Calculated properties

Formula & System & Functional & Remark & Result \\
\hline
RhCl2 + SiCl4 abstraction channel of the gas-phase RhCl3 + SiCl3 reaction & - & ωB97M-V//ωB97X-D3(BJ) & this method missed its lab check on transition metals' reaction enthalpies; a ground state's spin is unsure & ΔH$_{rxn}$ at 298 K -277.6 kJ/mol; free enthalpy of reaction Δ$_{r}$G at 100 °C and 1 bar -265.9 kJ/mol; free enthalpy of reaction Δ$_{r}$G at 200 °C and 1 bar -262.7 kJ/mol; free enthalpy of reaction Δ$_{r}$G at 300 °C and 1 bar -259.6 kJ/mol; free enthalpy of reaction Δ$_{r}$G at 400 °C and 1 bar -256.5 kJ/mol \\
gas-phase ligand-exchange reaction InCl$_{3}$ + AlH$_{3}$ → InHCl$_{2}$ + AlH$_{2}$Cl & - & CCSD(T)//ωB97X-D3(BJ) & not checked against measurements & ΔH$_{rxn}$ at 298 K -72.6 kJ/mol \\
the gas-phase reaction Hf(N(CH3)2)3Cp + cyclo[NHSiH2NHSiH2] → Hf(cyclo[NSiH2NHSiH2])(N(CH3)2)3 + CpH & second reactant: a molecular model of a silazane ring of two Si; surface modeled: silicon nitride & ωB97M-V//ωB97X-D3(BJ) & not checked against measurements; a structure keeps a stray imaginary mode & ΔH$_{rxn}$ at 298 K 51.1 kJ/mol; free enthalpy of reaction Δ$_{r}$G at 100 °C and 1 bar 41.2 kJ/mol; free enthalpy of reaction Δ$_{r}$G at 200 °C and 1 bar 39.7 kJ/mol; free enthalpy of reaction Δ$_{r}$G at 300 °C and 1 bar 38.5 kJ/mol; free enthalpy of reaction Δ$_{r}$G at 400 °C and 1 bar 37.5 kJ/mol \\
gas-phase reaction SiHCl3 → SiCl2 + HCl & - & RPBE//PBE0-D3(BJ) & not checked against measurements & enthalpy of reaction at 298 K 191.6 kJ/mol \\
gas-phase reaction CH3C(O)NCH2 → CH3CO + CH2N & - & ωB97M-V//PBE0-D3(BJ) & not checked against measurements & enthalpy of reaction at 298 K 307.7 kJ/mol \\
gas-phase reaction SiH2(NEt2)2 → SiH2(NHEt)(NEt2) + C2H4 & - & r2SCAN-D4//PBE0-D3(BJ) & not checked against measurements & enthalpy of reaction at 298 K 77.2 kJ/mol \\
gas-phase ligand exchange Ir(C2H4)2Cp + AlCl3 → Ir(C2H4)2Cl + AlCpCl2 & - & ωB97M-V//ωB97X-D3(BJ) & not checked against measurements & ΔH$_{rxn}$ at 298 K 173.6 kJ/mol; free enthalpy of reaction Δ$_{r}$G at 100 °C and 1 bar 161.9 kJ/mol; free enthalpy of reaction Δ$_{r}$G at 200 °C and 1 bar 158.8 kJ/mol; free enthalpy of reaction Δ$_{r}$G at 300 °C and 1 bar 155.8 kJ/mol; free enthalpy of reaction Δ$_{r}$G at 400 °C and 1 bar 152.8 kJ/mol \\
gas-phase protolysis Ru(EtCp)(dmpd) + HI → Ru(EtCp)I + Hdmpd & Hdmpd: 2,4-dimethyl-1,3-pentadiene, dmpd: 2,4-dimethylpentadienyl & ωB97M-V//ωB97X-D3(BJ) & this method missed its lab check on transition metals' reaction enthalpies & ΔH$_{rxn}$ at 298 K 88.3 kJ/mol; free enthalpy of reaction Δ$_{r}$G at 100 °C and 1 bar 53.1 kJ/mol; free enthalpy of reaction Δ$_{r}$G at 200 °C and 1 bar 44.4 kJ/mol; free enthalpy of reaction Δ$_{r}$G at 300 °C and 1 bar 36.0 kJ/mol; free enthalpy of reaction Δ$_{r}$G at 400 °C and 1 bar 27.9 kJ/mol \\
gas-phase reaction CH3N(CH3)CH2CHCH2 → CH3N(CH3)CHCHCH2 + H & - & rev-vdW-DF2//PBE0-D3(BJ) & not checked against measurements & enthalpy of reaction at 298 K 307.3 kJ/mol \\
gas-phase reaction Lu(NEtMe)3 → Lu(NHMe)(NEtMe)2 + C2H4 & - & PBE0-D3(BJ) & not checked against measurements & enthalpy of reaction at 298 K 99.8 kJ/mol; reaction entropy at 298 K and 1 bar 183 J/(mol K) \\
the gas-phase reaction Al(CH3CH(CH3)O)(CH3)2 + Si(O)(OSiH3)3 → Al(CH3CH(CH2)O)(CH3)2 + Si(OH)(OSiH3)3 & second reactant: a molecular model of a non-bridging oxygen, which is an Si-O radical; surface modeled: silica & CCSD(T)//ωB97X-D3(BJ) & not checked against measurements; the pair has a much lower bound form, so the molecule may stay on the site instead & ΔH$_{rxn}$ at 298 K -85.6 kJ/mol \\
gas-phase reaction AsH2(NEtMe) → AsH2(NHMe) + C2H4 & - & CCSD(T)//PBE0-D3(BJ) & not checked against measurements & enthalpy of reaction at 298 K 75.7 kJ/mol \\
gas-phase silyl group transfer between Si(CH$_{3}$)$_{4}$ and Si$_{2}$H$_{6}$ producing CH$_{3}$Si(CH$_{3}$)$_{2}$SiH$_{3}$ and SiH$_{3}$CH$_{3}$ & - & PW6B95-D3(BJ)//ωB97X-D3(BJ) & not checked against measurements & ΔH$_{rxn}$ at 298 K 7.3 kJ/mol \\
gas-phase reaction Rh(hfac)(CO)2 + NH3 → Rh(NH2)(CO)2 + Hhfac & hfac: hexafluoroacetylacetonato & r2SCAN-D4//PBE0-D3(BJ) & not checked against measurements & enthalpy of reaction at 298 K 160.8 kJ/mol \\
gas-phase reaction Cu(iPr-amd) + H2O → Cu(OH) + HiPr-amd & iPr-amd: N,N'-diisopropylacetamidinato & CCSD(T)//PBE0-D3(BJ) & not checked against measurements; a large T1 diagnostic & enthalpy of reaction at 298 K 70.6 kJ/mol \\
gas-phase reaction SnF4 + H2O → SnF3(OH) + HF & - & r2SCAN-D4//PBE0-D3(BJ) & not checked against measurements & enthalpy of reaction at 298 K 19.0 kJ/mol \\
the gas-phase reaction Ir(EtCp)(chd) → Ir(chd) + EtCp & chd: 1,3-cyclohexadiene & RPBE//PBE0-D3(BJ) & not checked against measurements & enthalpy of reaction at 298 K 414.5 kJ/mol \\
gas-phase reaction Al(EtCp)(CH3)2 → Al(EtCp) + C2H6 & - & RPBE//PBE0-D3(BJ) & not checked against measurements & enthalpy of reaction at 298 K 16.7 kJ/mol \\
gas-phase reaction SiH2F2 → SiF2 + H2 & - & r2SCAN+rVV10//PBE0-D3(BJ) & not checked against measurements & enthalpy of reaction at 298 K 155.1 kJ/mol \\
gas-phase reaction Ni(EtCp)2 + H2O → Ni(EtCp)(OH) + EtCpH & - & ωB97M(2)//PBE0-D3(BJ) & not checked against measurements & enthalpy of reaction at 298 K 125.9 kJ/mol \\
gas-phase reaction cyclo[C(CCH2)CHCHCHCH] → cyclo[C(CCH)CHCHCHCH] + H & - & rev-vdW-DF2//PBE0-D3(BJ) & - & enthalpy of reaction at 298 K 349.8 kJ/mol \\
gas-phase reaction Al(C2H5)2Cp → AlCp + CH3CH2CH2CH3 & - & ωB97M-V//PBE0-D3(BJ) & not checked against measurements & enthalpy of reaction at 298 K 15.2 kJ/mol \\
gas-phase oxidative addition NbCp(CO)3 + NH3 → NbH(NH2)Cp(CO)3 & - & PW6B95-D3(BJ)//ωB97X-D3(BJ) & the same calculation in ωB97M-V missed its lab check on transition metals' reaction enthalpies & ΔH$_{rxn}$ at 298 K -29.6 kJ/mol \\
gas-phase ligand-exchange reaction HfCl$_{4}$ + Zn(C$_{2}$H$_{5}$)$_{2}$ → Hf(C$_{2}$H$_{5}$)Cl$_{3}$ + Zn(C$_{2}$H$_{5}$)Cl & - & CCSD(T)//ωB97X-D3(BJ) & not checked against measurements & ΔH$_{rxn}$ at 298 K 24.4 kJ/mol \\